| formula | case | method | remark | Fermi level above E<sub>V</sub> at which the stable charge state changes between +2 and +1, for a hydrostatic volume change of +1.5% [eV] |
|---|---|---|---|---|
| α-gallium(III) nitride | manganese-sulfur pair (Mn<sub>Ga</sub>–S<sub>N</sub>), lowest formation energy configuration for each q | HSE06 hybrid DFT | the pair may not be bound; a doubtful electronic state; it may have changed its form; not checked against measurements | 0.334 |